Compound	Symmetry	System	Method	Result
orthorhombic perovskite CaZrS3	-	Nb substitutional on Zr (Nb_Zr)	DD-RSH-CAM	transition level ε(+/0) measured from the VBM 1.33 eV; transition level ε(+/0) measured down from the CBM 0.89 eV; transition level ε(0/-) measured from the VBM 1.77 eV; transition level ε(0/-) measured down from the CBM 0.45 eV
rhombohedral MgZnSe2	R3m	Fe substitutional on Mg (Fe_Mg)	r2SCAN+rVV10 with HSE06 band edges	transition level ε(+/0) measured from the VBM 1.12 eV; transition level ε(+/0) measured down from the CBM 1.64 eV
monoclinic InGaZnO4	P2/m	pair made of a Sn substitutional on In and Zn on the Ga site (Sn_In–Zn_Ga), chemically ordered alloy	HSE	transition level ε(+/0) measured from the VBM 0.35 eV; transition level ε(+/0) measured down from the CBM 2.63 eV
MgBeSn2P4	I-4	Sb on Sn's site, site 2b at 0 0 0.5	r2SCAN with HSE06 band edges	transition level ε(+/0) measured from the VBM 1.51 eV; transition level ε(+/0) measured down from the CBM 0.37 eV